r2SCAN gives Y4AlCl5 (space group P-1) a density of states N(E) averaged over approximately EF ± 0.4 eV of 0.356 states/eV per atom.